[r2SCAN+rVV10 with HSE06 band edges] F-43m AlP(110) on P-6m2 InSe(0001), fit 2: valence band offset ΔE_v (positive if lower in InSe) = -0.605 eV, conduction band offset ΔE_c (positive if lower in InSe) = 0.558 eV